Computed values

Q: What does rVV10 give for neutral Va_W (site 1 of 2) in W2TiMoTe8 (space group Pmm2) (vs. pure elements, 24 atoms/cell)?
A: The energy of formation is 2.0 eV.

Q: What does optB88-vdW give for neutral Va_Au in Mg4AuCu (space group I422) (vs. pure elements, 48 atoms/cell) (remark: doubtful: it includes the strain energy of another functional's geometry)?
A: The energy of formation is 2.0 eV.

Q: What does PET-MAD-S 1.6 (machine-learned potential) give for neutral N_i in Y4GaN3 (space group P6_3/mmc) (vs. pure elements, 48 atoms/cell)?
A: The energy of formation is -0.3 eV.

Task: estimate the hybrid DFT (HSE06) result for neutral Va_Na (site 1 of 2) in Na3LiI4 (space group Cmmm) (vs. pure elements, 32 atoms/cell) (remark: doubtful: it includes the strain energy of another functional's geometry).
Answer: energy of formation 4.1 eV

Task: estimate the optB86b-vdW result for neutral S_Ge in Sn2GeS3Se3 (space group P3m1) (vs. pure elements, 36 atoms/cell) (remark: doubtful: it includes the strain energy of another functional's geometry).
Answer: energy of formation 1.4 eV

Q: What does TM give for a neutral Ga-on-Pt antisite in Ba2Pt6GaGe (space group R-3m) (30-atom cell, from the pure elements) (remark: doubtful: it includes the strain energy of another functional's geometry)?
A: The energy of formation is 0.2 eV.

Task: estimate the DFT (PBEsol) result for a neutral Cu-on-Ag antisite in Ag6Cu (space group R-3) (28-atom cell, Cu-rich).
Answer: energy of formation 0.3 eV

Task: estimate the PET-OMat-S (machine-learned potential) result for neutral Va_Sb (site 2 of 4) in In5Al2Sb7 (space group Imm2) (vs. pure elements, 28 atoms/cell).
Answer: energy of formation 2.6 eV

Task: estimate the DFT (r2SCAN) result for a neutral Sn vacancy (site 5 of 6) in Sn3Ge3Si (space group Cm) (42-atom cell, from the pure elements).
Answer: energy of formation 1.9 eV

Q: What does DFT (PBEsol) give for neutral H_i in ZnAl4O7 (space group C2/c) (vs. pure elements, 48 atoms/cell)?
A: The energy of formation is 2.2 eV.

Task: estimate the DFT (r2SCAN) result for a neutral Se vacancy (7-fold site) in Cs2SrSn2Se4 (space group C2/m) (27-atom cell, from the pure elements).
Answer: energy of formation 2.8 eV

Q: What does vdW-DF give for neutral Va_In (6-fold site) in Ba3Mg2In7 (space group C2/m) (vs. pure elements, 36 atoms/cell) (remark: doubtful: it includes the strain energy of another functional's geometry)?
A: The energy of formation is 0.7 eV.